Calculated properties

Q: What does r²SCAN give for Cs4Sn4BrCl11 in Pm (remark: doubtful: the cell and its end members may not have kept one structure)?
A: The CsSnBr₃–CsSnCl₃ mixing energy (Pnma endmembers as reference) is -0.757 meV per atom.